Calculated properties

[HSE06] AuO (C2/c), (001) surface, 10.2 Å film (remark: doubtful: it includes the strain energy of another functional's geometry): surface energy γ = 1.28 J/m²
[HSE06] TaTi2 (10-11) surface (P6/mmm), film 11.3 angstroms in thickness (remark: doubtful: it includes the strain energy of another functional's geometry): surface energy γ = 2.52 J/m²
[r2SCAN] Zn2Pt3 (110) surface (P4/mmm), film 6.0 angstroms in thickness: surface energy γ = 1.83 J/m²
[MACE-MPA-0 (machine-learned potential)] Zn2MgS3 (100) surface (Cmc21), film 5.8 angstroms in thickness: surface energy γ = 0.39 J/m²
[r²SCAN-L] Pt2BaAsSb (010) surface (P21/m), film 9.3 angstroms in thickness (remark: doubtful: it includes the strain energy of another functional's geometry): surface energy γ = 0.62 J/m²
[vdW-DF] YBO2Se (100) surface (Cmc21), film 11.2 angstroms in thickness (remark: doubtful: it includes the strain energy of another functional's geometry): surface energy γ = 0.47 J/m²
[SevenNet-l3i5 (machine-learned potential)] Cr3V5 (110) surface (P4/mmm), film 10.2 angstroms in thickness: surface energy γ = 2.72 J/m²
[r2SCAN] Mo3W2V3 (010) surface (Immm), film 6.5 angstroms in thickness: surface energy γ = 3.22 J/m²
[SevenNet-l3i5 (machine-learned potential)] Cu2NiRh (010) surface (C2/m), film 7.7 angstroms in thickness: surface energy γ = 1.88 J/m²
[PET-MAD-S 1.6 (machine-learned potential)] SnCs2Cl4Br2 (100) surface (I4/mmm), film 11.3 angstroms in thickness: surface energy γ = 0.12 J/m²
[MACE-MPA-0 (machine-learned potential)] Pd2Pt3Fe5 (110) surface (P4/mmm), film 7.6 angstroms in thickness: surface energy γ = 1.88 J/m²
[r2SCAN] BiSnIn3 (001) surface (C2/m), film 10.6 angstroms in thickness (remark: doubtful: it includes the strain energy of another functional's geometry): surface energy γ = 0.30 J/m²
[HSE06] PbSn2Te3 (Immm), (100) surface, 11.2 Å film (remark: doubtful: it includes the strain energy of another functional's geometry): surface energy γ = 0.35 J/m²
[MACE-MPA-0 (machine-learned potential)] Au3Ti2 (100) surface (P4/nmm), film 8.4 angstroms in thickness: surface energy γ = 1.53 J/m²
[PET-MAD-S 1.6 (machine-learned potential)] Y2RhSi2 (C2/m), (010) surface, 4.2 Å film: surface energy γ = 1.71 J/m²
[PET-MAD-S 1.6 (machine-learned potential)] Ra2Si (110) surface (Fm-3m), film 11.4 angstroms in thickness: surface energy γ = 0.46 J/m²
[PET-MAD-S 1.6 (machine-learned potential)] Zn6AuPt2 (010) surface (C2/m), film 5.7 angstroms in thickness: surface energy γ = 1.32 J/m²
[HSE06] LaRuGe (P4/nmm), (100) surface, 8.6 Å film (remark: doubtful: it includes the strain energy of another functional's geometry): surface energy γ = 1.21 J/m²
[HSE06] WNb2ZrN4 (11-20) surface (P3m1), film 5.9 angstroms in thickness (remark: doubtful: it includes the strain energy of another functional's geometry): surface energy γ = 2.35 J/m²
[MACE-MPA-0 (machine-learned potential)] Rh4Co (R-3m), (10-11) surface, 4.6 Å film: surface energy γ = 2.11 J/m²
[MACE-MPA-0 (machine-learned potential)] Mg2ScZn (P4mm), (110) surface, 17.8 Å film: surface energy γ = 0.90 J/m²
[PBEsol] Hg3Ce (0001) surface (P63/mmc), film 7.4 angstroms in thickness: surface energy γ = 0.83 J/m²
[PBEsol+U+SOC] Ni2NdP2 (100) surface (I4/mmm), film 3.9 angstroms in thickness (remark: doubtful: it includes the strain energy of another functional's geometry): surface energy γ = 1.60 J/m²
[r2SCAN] AuSrP (100) surface (I41md), film 10.7 angstroms in thickness: surface energy γ = 0.95 J/m²